DFT-r2SCAN predicts that Nd2Ta2O7Cl2 (#12) has an average atomic basin volume of neodymium from Bader analysis of 16.0 Å³, an average atomic basin volume of tantalum from Bader analysis of 9.3 Å³, an average atomic basin volume of oxygen from Bader analysis of 13.0 Å³ and an average atomic basin volume of chlorine from Bader analysis of 25.0 Å³.
DFT-r2SCAN predicts that CsCl-type cadmium oxide has an average atomic basin volume of cadmium from Bader analysis of 12.8 Å³ and an average atomic basin volume of oxygen from Bader analysis of 11.3 Å³.
DFT-r2SCAN gives La3YMn4Si4 (#99) an average atomic basin volume of lanthanum from Bader analysis of 25.9 Å³, an average atomic basin volume of yttrium from Bader analysis of 18.6 Å³, an average atomic basin volume of manganese from Bader analysis of 14.1 Å³ and an average atomic basin volume of silicon from Bader analysis of 26.3 Å³.
r²SCAN+U gives NH5VSe2O7 (P21/m) an average atomic basin volume of nitrogen from Bader analysis of 15.1 Å³, an average atomic basin volume of hydrogen from Bader analysis of 2.4 Å³, an average atomic basin volume of vanadium from Bader analysis of 7.4 Å³, an average atomic basin volume of selenium from Bader analysis of 14.0 Å³ and an average atomic basin volume of oxygen from Bader analysis of 14.7 Å³.
DFT-r2SCAN gives NdPtAl (#62) an average atomic basin volume of neodymium from Bader analysis of 19.5 Å³, an average atomic basin volume of platinum from Bader analysis of 32.8 Å³ and an average atomic basin volume of aluminum from Bader analysis of 10.4 Å³.
DFT-r2SCAN gives Pt12InSb3 (#42) an average atomic basin volume of platinum from Bader analysis of 17.5 Å³, an average atomic basin volume of indium from Bader analysis of 12.9 Å³ and an average atomic basin volume of antimony from Bader analysis of 15.5 Å³.
DFT-r2SCAN gives Mg2PdCu (#123) an average atomic basin volume of magnesium from Bader analysis of 5.7 Å³, an average atomic basin volume of palladium from Bader analysis of 26.7 Å³ and an average atomic basin volume of copper from Bader analysis of 23.9 Å³.
DFT-r2SCAN predicts that Mg5Ni (#51) has an average atomic basin volume of magnesium from Bader analysis of 13.5 Å³ and an average atomic basin volume of nickel from Bader analysis of 51.5 Å³.
DFT-r2SCAN gives lanthanum oxyorthosilicate (#15) an average atomic basin volume of lanthanum from Bader analysis of 19.0 Å³, an average atomic basin volume of silicon from Bader analysis of 2.9 Å³ and an average atomic basin volume of oxygen from Bader analysis of 16.5 Å³.
r²SCAN+rVV10 gives CsI4 (#14) an average atomic basin volume of cesium from Bader analysis of 39.1 Å³ and an average atomic basin volume of iodine from Bader analysis of 47.1 Å³.
DFT-r2SCAN gives SrNiIrCu (#160) an average atomic basin volume of strontium from Bader analysis of 19.7 Å³, an average atomic basin volume of nickel from Bader analysis of 15.7 Å³, an average atomic basin volume of iridium from Bader analysis of 27.0 Å³ and an average atomic basin volume of copper from Bader analysis of 15.7 Å³.
DFT-r2SCAN gives Na2Zn3(SeO3)4 (#15) an average atomic basin volume of sodium from Bader analysis of 8.9 Å³, an average atomic basin volume of zinc from Bader analysis of 10.3 Å³, an average atomic basin volume of selenium from Bader analysis of 15.7 Å³ and an average atomic basin volume of oxygen from Bader analysis of 15.6 Å³.
DFT-r2SCAN gives Pt6Cu5Ga (#71) an average atomic basin volume of platinum from Bader analysis of 17.2 Å³, an average atomic basin volume of copper from Bader analysis of 10.1 Å³ and an average atomic basin volume of gallium from Bader analysis of 9.9 Å³.
DFT-r2SCAN gives La12Co7Al (#148) an average atomic basin volume of lanthanum from Bader analysis of 32.4 Å³, an average atomic basin volume of cobalt from Bader analysis of 22.0 Å³ and an average atomic basin volume of aluminum from Bader analysis of 8.9 Å³.
DFT-r2SCAN predicts that GdRhZn (#62) has an average atomic basin volume of gadolinium from Bader analysis of 17.4 Å³, an average atomic basin volume of rhodium from Bader analysis of 23.5 Å³ and an average atomic basin volume of zinc from Bader analysis of 15.9 Å³.
DFT-r2SCAN gives Sc4GaGeC2 (#187) an average atomic basin volume of scandium from Bader analysis of 10.7 Å³, an average atomic basin volume of gallium from Bader analysis of 29.8 Å³, an average atomic basin volume of germanium from Bader analysis of 28.3 Å³ and an average atomic basin volume of carbon from Bader analysis of 17.4 Å³.